First-principles data

Compound & Symmetry & Functional & ε′(633 nm) & Optical dielectric constant (imaginary part, 633 nm) \\
\hline
Ti2Rh3Ge & Cmmm, orthorhombic & DFT (r2SCAN) & 12 & 24 \\
CoInSb & F-43m, cubic & DFT (r2SCAN) & 7.5 & 24 \\
La12Ir6In & Im-3, cubic & DFT (r2SCAN) & -3.8 & 18 \\
YMg7 & I4/mmm, tetragonal & DFT (r2SCAN) & -19 & 20 \\
Zr3Ag2Zn4 & P-3m1, trigonal & DFT (r2SCAN) & 0.80 & 20 \\
BaPd4In6 & I-42m, tetragonal & DFT (r2SCAN) & -0.25 & 28 \\
BaLa2Mg9 & R-3m, rhombohedral & DFT (r2SCAN) & -12 & 17 \\
CeReB4 & Pbam, orthorhombic & DFT (r2SCAN) & 8.8 & 16 \\